Relaxed structures from a DFT study of C on O's site next to Nb on Hf's site in HfO2 (P21/c); on the O site with 3 Hf at a mean 2.08 Å

They can include metastable forms, forms that only their symmetry keeps from distorting, and reference structures, such as a clean host or a free molecule. Many lattices were held, and may come from another functional. Learned potentials proposed many of the starting structures, and made any amorphous part.

A supercell with the defect (1 C, 47 Hf, 1 Nb and 95 O atoms, charge +2, net moment 1 μB), relaxed in HSE06:
144
Lattice="-4.2489 10.3633 -5.2169 4.2489 10.3633 5.2169 11.0918 -5.1816 -5.2374" pbc="T T T"
Nb 7.602 5.244 -8.968
O 6.207 6.449 -7.949
O 6.677 3.877 -7.692
O 6.635 9.03 -7.741
O 8.707 6.385 -7.454
O 8.489 0.9 -7.05
O 8.475 11.245 -7.053
O 3.375 6.072 -7.043
Hf 5.064 10.163 -6.765
Hf 5.05 4.961 -6.726
Hf 7.302 2.374 -6.294
Hf 2.189 7.571 -6.315
Hf 7.253 7.636 -6.293
O 9.056 -1.732 -6.027
O 3.888 3.468 -5.999
O 8.97 3.586 -6.021
O -1.221 8.656 -6.007
O 3.908 8.656 -6.018
O 8.986 8.686 -6.022
O 10.849 1.257 -5.358
O 10.855 6.42 -5.378
O 11.007 -3.962 -5.323
O 5.742 1.252 -5.334
O 0.618 6.459 -5.338
O 5.736 6.452 -5.345
O 0.615 11.645 -5.317
O 5.734 11.608 -5.344
O 10.85 11.619 -5.349
O 6.197 3.923 -5.104
O 1.095 9.118 -5.107
O 6.234 9.083 -5.127
O 8.125 6.765 -4.603
O 8.068 1.711 -4.454
O 2.937 6.887 -4.426
O 2.944 12.083 -4.435
O 8.042 12.05 -4.449
Hf -0.479 7.971 -4.162
Hf 9.765 7.98 -4.17
Hf 9.714 13.125 -4.152
Hf 9.776 -2.372 -4.145
Hf 4.639 2.795 -4.127
Hf 9.764 2.821 -4.15
Hf 4.637 7.975 -4.133
Hf -0.363 13.223 -4.063
Hf 4.661 13.176 -4.141
Hf 6.869 0.216 -3.708
Hf 12.002 0.227 -3.715
Hf 1.763 5.401 -3.705
Hf 6.875 5.385 -3.708
Hf 11.987 5.399 -3.717
Hf 1.791 10.587 -3.712
Hf 6.865 10.568 -3.691
Hf 11.977 10.573 -3.71
Hf 6.881 15.761 -3.709
C -2.252 12.013 -3.54
O 8.588 -0.888 -3.429
O 3.445 4.268 -3.365
O 8.568 4.275 -3.39
O 8.56 9.43 -3.402
O -1.77 9.472 -3.414
O 3.474 9.477 -3.411
O 3.484 14.67 -3.409
O 8.599 14.651 -3.401
O 10.434 6.52 -2.751
O 5.302 1.33 -2.72
O 10.419 1.343 -2.745
O 0.2 6.512 -2.734
O 5.298 6.492 -2.727
O 0.255 11.692 -2.719
O 5.308 11.689 -2.728
O 10.417 11.712 -2.729
O 5.322 16.882 -2.735
O 5.785 -1.324 -2.502
O 0.663 3.846 -2.513
O 5.777 3.846 -2.5
O 10.9 3.857 -2.524
O 0.615 9.028 -2.512
O 5.784 9.017 -2.51
O 10.902 9.038 -2.509
O 0.695 14.218 -2.49
O 5.798 14.208 -2.506
O 7.653 6.112 -1.875
O 7.621 0.888 -1.838
O 2.492 6.022 -1.796
O 12.749 6.065 -1.841
O 2.517 11.225 -1.809
O 7.628 11.248 -1.836
O 2.525 16.432 -1.826
O 2.473 0.884 -1.729
Hf 4.213 -0.198 -1.515
Hf 4.21 4.948 -1.514
Hf -0.912 4.986 -1.532
Hf 9.334 4.972 -1.541
Hf -0.822 10.124 -1.534
Hf 4.224 10.145 -1.524
Hf 9.329 10.137 -1.534
Hf -0.903 15.347 -1.522
Hf 4.236 15.332 -1.539
Hf 1.285 2.444 -1.167
Hf 6.448 2.386 -1.095
Hf 11.536 2.374 -1.112
Hf 1.339 7.54 -1.086
Hf 6.444 7.559 -1.094
Hf 11.562 7.558 -1.102
Hf 1.351 12.733 -1.083
Hf 6.435 12.729 -1.086
Hf 1.338 17.897 -1.1
O 8.155 3.486 -0.798
O 13.264 3.458 -0.818
O 3.044 8.635 -0.813
O 8.144 8.673 -0.78
O 3.047 13.835 -0.807
O 3.01 3.397 -0.702
O 4.876 6.448 -0.121
O 10.01 6.445 -0.127
O 4.871 11.622 -0.114
O 0.271 3.903 0.114
O 10.477 3.922 0.098
O 5.381 3.956 0.092
O 0.242 9.102 0.091
O 5.353 9.113 0.117
O 10.478 9.1 0.101
O 0.224 14.275 0.114
O 5.352 14.3 0.105
O 0.21 19.448 0.121
O 2.063 6.913 0.793
O 7.204 6.894 0.774
O 12.351 6.863 0.765
O 2.066 12.084 0.793
O 7.176 12.066 0.807
O 2.067 17.248 0.783
Hf 3.793 7.982 1.073
Hf 8.903 8.002 1.08
Hf 3.776 13.174 1.06
Hf 6.035 5.418 1.514
Hf 6.003 10.571 1.536
O 2.655 4.368 1.801
O 2.613 9.491 1.804
O 7.712 9.493 1.834
O 2.604 14.676 1.811
O 4.456 6.52 2.493
O 4.432 11.712 2.492
O 4.913 9.03 2.73
Hf 3.337 10.132 3.662
